Computed values

[r2SCAN+U] Ca2Fe2O7 (No. 227) (remark: metallic, and in good metals electrons carry most of the heat): B/G ratio = 1.70, longitudinal sound velocity = 7.87 km/s, shear-wave speed c_s = 4.52 km/s, average speed of sound = 5.02 km/s, Debye characteristic temperature = 670 K, minimum lattice contribution to the thermal conductivity = 1.9 W/mK
[r2SCAN+rVV10] WMoTe2Se2 (No. 187): B/G ratio = 1.35, longitudinal sound velocity = 3.30 km/s, shear-wave speed c_s = 2.01 km/s, average speed of sound = 2.22 km/s, Debye characteristic temperature = 233 K, minimum lattice contribution to the thermal conductivity = 0.50 W/mK
[r2SCAN+U] Sr3Mn2O6 (No. 167): B/G ratio = 1.71, longitudinal sound velocity = 6.37 km/s, shear-wave speed c_s = 3.65 km/s, average speed of sound = 4.06 km/s, Debye characteristic temperature = 510 K, minimum lattice contribution to the thermal conductivity = 1.4 W/mK
[r2SCAN+rVV10] BaMg5Sb4 (No. 164): B/G ratio = 2.15, longitudinal sound velocity = 4.08 km/s, shear-wave speed c_s = 2.19 km/s, average speed of sound = 2.44 km/s, Debye characteristic temperature = 237 K, minimum lattice contribution to the thermal conductivity = 0.50 W/mK
[r2SCAN+rVV10] LaBiTe (P4/nmm) (remark: metallic, and in good metals electrons carry most of the heat): B/G ratio = 1.76, longitudinal sound velocity = 3.51 km/s, shear-wave speed c_s = 2.00 km/s, average speed of sound = 2.22 km/s, Debye characteristic temperature = 207 K, minimum lattice contribution to the thermal conductivity = 0.41 W/mK
[r²SCAN] CaPtGe (Pnma) (remark: metallic, and in good metals electrons carry most of the heat): B/G ratio = 2.53, longitudinal sound velocity = 4.19 km/s, shear-wave speed c_s = 2.13 km/s, average speed of sound = 2.39 km/s, Debye characteristic temperature = 264 K, minimum lattice contribution to the thermal conductivity = 0.65 W/mK
[r2SCAN+rVV10] MgCdSeS (No. 156): B/G ratio = 3.35, longitudinal sound velocity = 4.39 km/s, shear-wave speed c_s = 2.03 km/s, average speed of sound = 2.29 km/s, Debye characteristic temperature = 231 K, minimum lattice contribution to the thermal conductivity = 0.54 W/mK
[r²SCAN] La4TaN5 (I4) (remark: metallic, and in good metals electrons carry most of the heat): B/G ratio = 1.78, longitudinal sound velocity = 5.20 km/s, shear-wave speed c_s = 2.95 km/s, average speed of sound = 3.28 km/s, Debye characteristic temperature = 380 K, minimum lattice contribution to the thermal conductivity = 0.94 W/mK
[r²SCAN] FeCoPd4 (No. 12) (remark: metallic, and in good metals electrons carry most of the heat): B/G ratio = 2.95, longitudinal sound velocity = 4.95 km/s, shear-wave speed c_s = 2.39 km/s, average speed of sound = 2.69 km/s, Debye characteristic temperature = 332 K, minimum lattice contribution to the thermal conductivity = 0.93 W/mK
[r2SCAN+rVV10] ZnGa3Sb4 (No. 121) (remark: metallic, and in good metals electrons carry most of the heat): B/G ratio = 2.51, longitudinal sound velocity = 3.86 km/s, shear-wave speed c_s = 1.97 km/s, average speed of sound = 2.20 km/s, Debye characteristic temperature = 216 K, minimum lattice contribution to the thermal conductivity = 0.47 W/mK
[r²SCAN] LaPdAgSi2 (No. 119) (remark: metallic, and in good metals electrons carry most of the heat): B/G ratio = 1.98, longitudinal sound velocity = 5.16 km/s, shear-wave speed c_s = 2.84 km/s, average speed of sound = 3.16 km/s, Debye characteristic temperature = 353 K, minimum lattice contribution to the thermal conductivity = 0.85 W/mK
[r²SCAN] La2PtAuGe4 (No. 38) (remark: metallic, and in good metals electrons carry most of the heat): B/G ratio = 2.37, longitudinal sound velocity = 4.07 km/s, shear-wave speed c_s = 2.12 km/s, average speed of sound = 2.37 km/s, Debye characteristic temperature = 253 K, minimum lattice contribution to the thermal conductivity = 0.59 W/mK
[r²SCAN] Ca2YCu2Al7 (No. 166) (remark: metallic, and in good metals electrons carry most of the heat): B/G ratio = 1.38, longitudinal sound velocity = 6.56 km/s, shear-wave speed c_s = 3.98 km/s, average speed of sound = 4.40 km/s, Debye characteristic temperature = 493 K, minimum lattice contribution to the thermal conductivity = 1.1 W/mK
[r²SCAN] Zr4AuZn (No. 123) (remark: metallic, and in good metals electrons carry most of the heat): B/G ratio = 2.50, longitudinal sound velocity = 4.56 km/s, shear-wave speed c_s = 2.33 km/s, average speed of sound = 2.61 km/s, Debye characteristic temperature = 283 K, minimum lattice contribution to the thermal conductivity = 0.68 W/mK
[r2SCAN+rVV10] Hf3TiTe8 (No. 166) (remark: metallic, and in good metals electrons carry most of the heat): B/G ratio = 1.78, longitudinal sound velocity = 2.55 km/s, shear-wave speed c_s = 1.44 km/s, average speed of sound = 1.60 km/s, Debye characteristic temperature = 152 K, minimum lattice contribution to the thermal conductivity = 0.31 W/mK
[r²SCAN] Ca2Ni6SiC (No. 166) (remark: metallic, and in good metals electrons carry most of the heat): B/G ratio = 2.51, longitudinal sound velocity = 6.06 km/s, shear-wave speed c_s = 3.09 km/s, average speed of sound = 3.46 km/s, Debye characteristic temperature = 432 K, minimum lattice contribution to the thermal conductivity = 1.2 W/mK